Computed values

At the PW91 level, a freestanding sheet of ordered TiSnS2Te1.5Se0.5 (remark: doubtful: it includes the strain energy of another functional's geometry) shows a ΔE_mix vs. isostructural 2D TiSnS2Se2 and 2D TiSnS2Te2 of -0.467 meV per atom.